Computed values

formula; space group; method; calculated Hubbard-I band gap, where it vanishes or is determined by a 4f level [eV]
Ca2NdMg4Ge4; Immm; PBEsol with Hubbard-I f levels; 0.0
intermetallic NpAl2; No. 227; PBEsol with Hubbard-I f levels; 0.0
UNi5; F-43m; PBEsol with Hubbard-I f levels; 0.0